According to DFT-PBE, a (100)-oriented surface of tetragonal CsAuBr3 (film thickness 15.9 Å) has a mean distance to the nearest neighbour of 2.765 Å, a distance between the film's outermost nuclei of 15.34 Å and a shortest distance between two atoms of 2.428 Å.
At the DFT-PBEsol level, a (11-20)-oriented surface of In2Ga2AlP5 (R3m) (film thickness 6.0 Å) shows a mean distance to the nearest neighbour of 2.375 Å, a distance between the film's outermost nuclei of 4.640 Å and a shortest distance between two atoms of 2.313 Å.
At the DFT-PBEsol level, a (001)-oriented surface of VO2 (Pnma) (film thickness 12.6 Å) shows a mean distance to the nearest neighbour of 1.802 Å, a distance between the film's outermost nuclei of 11.18 Å and a shortest distance between two atoms of 1.754 Å.
At the DFT-PBEsol level, the (100) surface of SnSiO4 (P-421m) (4.5 Å film) shows a mean distance to the nearest neighbour of 1.695 Å, a distance between the film's outermost nuclei of 4.033 Å and a shortest distance between two atoms of 1.634 Å.
According to r2SCAN+D3(BJ), an ultrathin sheet of TiSnTaS6 (R3) (thickness 1 layer) has a mean distance to the nearest neighbour of 2.426 Å, a height between the outermost atoms of 2.823 Å and a lattice constant a of 6.194 Å.
At the DFT-PBEsol level, a (10-10)-oriented surface of Co2NiSi6 (P-3m1) (film thickness 6.5 Å) shows a mean distance to the nearest neighbour of 2.263 Å, a distance between the film's outermost nuclei of 5.351 Å and a shortest distance between two atoms of 2.249 Å.
According to DFT-PBEsol, a (11-20)-oriented surface of WMoC (P3m1) (film thickness 7.6 Å) has a mean distance to the nearest neighbour of 2.059 Å, a distance between the film's outermost nuclei of 6.216 Å and a shortest distance between two atoms of 2.021 Å.
According to PBE+D3(BJ), an ultrathin sheet of BiSbSTe2 (R3m) (layer count 3) has a mean distance to the nearest neighbour of 2.940 Å, a height between the outermost atoms of 26.70 Å and a mean spacing of the layers of 9.745 Å.
At the DFT-PBEsol level, a (100)-oriented surface of tetragonal SrTiO3 (film thickness 5.5 Å) shows a mean distance to the nearest neighbour of 1.960 Å, a distance between the film's outermost nuclei of 4.662 Å and a shortest distance between two atoms of 1.772 Å.
According to DFT-PBEsol, a (110)-oriented surface of CsCl-type FeAl (film thickness 8.0 Å) has a mean distance to the nearest neighbour of 2.474 Å, a distance between the film's outermost nuclei of 6.514 Å and a shortest distance between two atoms of 2.459 Å.
At the DFT (LDA) level, a (010)-oriented surface of CoNiAlAs (Pmc21) (film thickness 5.7 Å) shows a mean distance to the nearest neighbour of 2.273 Å, a distance between the film's outermost nuclei of 4.461 Å and a shortest distance between two atoms of 2.227 Å.
According to DFT-PBEsol, a (11-20)-oriented surface of CSi3 (R3m) (film thickness 9.9 Å) has a mean distance to the nearest neighbour of 2.000 Å, a distance between the film's outermost nuclei of 9.916 Å and a shortest distance between two atoms of 1.829 Å.
According to DFT-r2SCAN, the (110) surface of YHg (Pm-3m) (13.0 Å film) has a mean distance to the nearest neighbour of 3.167 Å, a distance between the film's outermost nuclei of 10.44 Å and a shortest distance between two atoms of 3.155 Å.
At the DFT-PBEsol level, a (11-20)-oriented surface of EuGe2-type CaSi2 (P-3m1) (film thickness 7.7 Å) shows a mean distance to the nearest neighbour of 2.631 Å, a distance between the film's outermost nuclei of 6.317 Å and a shortest distance between two atoms of 2.315 Å.
At the DFT-PBE level, a (100)-oriented surface of La4BiSb (I4mm) (film thickness 4.7 Å) shows a mean distance to the nearest neighbour of 3.247 Å, a distance between the film's outermost nuclei of 3.100 Å and a shortest distance between two atoms of 3.199 Å.
According to DFT-PBEsol, the (100) surface of V2SeS (Pmmn) (4.8 Å film) has a mean distance to the nearest neighbour of 2.281 Å, a distance between the film's outermost nuclei of 3.688 Å and a shortest distance between two atoms of 2.171 Å.